Computed values

When the dissociation of adsorbed CH₂CHC into adsorbed CHCHC and H on the N/Ti-terminated TiN(100) surface is calculated with harmonic transition-state theory on rev-vdW-DF2 (remark: this method missed its lab check on barriers), the log10 of the forward rate constant in s⁻¹ (200 °C) is 0.9, the log10 of the forward rate constant in s⁻¹ (300 °C) is 3.0, the log10 of the forward rate constant in s⁻¹ (400 °C) is 4.4 and the log10 of the backward rate constant in s⁻¹ (300 °C, per site at unit coverages) is 10.3.